Simulation summary

Task: estimate the r2SCAN+rVV10 result for a free-standing (001) slab of monoclinic (P21/c) HfO<sub>2</sub> with 6 cation layers (with 2 NH3 taken up on each face per 26 Å² cell) (remark: not checked against measurements).
Answer: σ<sub>surf</sub> along the 5.09 Å cell vector (tension-positive convention) -0.89 N/m, surface stress perpendicular to the 5.09 Å cell edge (tensile positive) -1.04 N/m and absolute in-plane shear surface stress parallel to the 5.09 Å cell edge 0.23 N/m